Computed values

## P4_2/mnm TiO2(101)/Pnma Ca2GeO4(100)
r2SCAN+rVV10 with HSE06 band edges results
valence-band offset (film minus the substrate): 0.897 eV
conduction-band offset (film minus the substrate): -1.18 eV

## P6_3/mcm Ti5Si3(0001) contact on P6_3mc InN(0001)A
r2SCAN+rVV10 with HSE06 band edges results
remark: this method failed a lab check: a barrier's change between two metals on one substrate
φ_Bn: -0.931 eV
φ_Bp: 1.62 eV

## Au(111)/MoN-terminated δ-MoN-structured MoN(11−20)
r2SCAN+rVV10 results
interfacial cleavage energy: 2.28 J/m^2
work of adhesion (lesser of the work of separation and twice the metal surface energy): 2.28 J/m^2
contact angle θ: 30.2 deg
interface spacing: 2.42 Å

## Fm-3m CaS(100) on a P4/nmm LaOF(001) substrate, coincidence cell 2
r2SCAN+rVV10 results
work of separation (WoS): 0.999 J/m^2
d_min (film–substrate): 2.18 Å
interface dipole potential: 0.154 eV

## F-43m BP(110) on Pnma GdScO3(001), fit 2
r2SCAN+rVV10 with HSE06 band edges results
remark: 4f levels left out
valence-band offset (film minus the substrate): 3.82 eV
conduction-band offset (film minus the substrate): -0.513 eV

## I4/mcm Ta2Si(101) on P63/mmc Pt2Si3(10-10)
r2SCAN+rVV10 results
work of separation (WoS): 3.56 J/m^2
d_min (film–substrate): 2.38 Å
CPD: -0.948 eV

## P6_3/mmc Ti3Al(0001) on an Amm2 BaTiO3(100) substrate
r2SCAN+rVV10 results
d_min (film–substrate): 2.05 Å
interface dipole potential: 0.293 eV

## P-3m1 Er2O2Se(0001) on Ibam Ba2ZnAs2(110)
r2SCAN+rVV10 with HSE06 band edges results
remark: 4f levels left out
valence-band offset (film minus the substrate): -1.54 eV
conduction-band offset (film minus the substrate): 0.318 eV

## F-43m NdPdBi(110)/P3_221 SiO2(01-11)
r2SCAN+rVV10 with HSE06 band edges results
remark: 4f levels left out
valence-band offset (film minus the substrate): 4.83 eV
conduction-band offset (film minus the substrate): -2.82 eV

## B solute in Ag at 650 K
r2SCAN results
Gibbs free energy of grain boundary segregation: -0.325 eV
segregation energy at the most favorable site: -0.742 eV
volume misfit of the solute atom: 11.0 Å3

## P4/mbm Nb3B2(100) on a Pm-3m LaMg(110) substrate, coincidence cell 4
r2SCAN+rVV10 results
work of separation (WoS): 2.91 J/m^2
d_min (film–substrate): 2.52 Å
CPD: 0.586 eV

## Pt(111) on ZrO2(001) (baddeleyite structure)
r2SCAN+rVV10 results
remark: this method failed a lab check: a work of adhesion's change between two substrates
interfacial cleavage energy: 1.41 J/m^2
work of adhesion (lesser of the work of separation and twice the metal surface energy): 1.41 J/m^2
contact angle θ: 109 deg

## Im-3m W(110) on a P4_2/nmc ZrO2(100) substrate
r2SCAN+rVV10 results
remark: this method failed a lab check: work of separation
work of separation (WoS): 1.96 J/m^2

## I-42m Cu2ZnSiTe4(103)/C2/m Al2O3(100)
r2SCAN+rVV10 with HSE06 band edges results
valence-band offset (film minus the substrate): 3.34 eV
conduction-band offset (film minus the substrate): -2.42 eV

## Pm-3m TiIr3(100) on an I-42m Cu2ZnGeSe4(001) substrate
r2SCAN+rVV10 results
d_min (film–substrate): 2.57 Å
interface dipole potential: 0.357 eV

## I4/mmm Ba2ZrS4(001)/Fd-3m Ge(111)
r2SCAN+rVV10 with HSE06 band edges results
valence-band offset (film minus the substrate): -1.93 eV
conduction-band offset (film minus the substrate): -1.24 eV